Computed values

[r²SCAN+rVV10] CuIn5Te8 in P-4: shear modulus = 16 GPa, Young's modulus = 42 GPa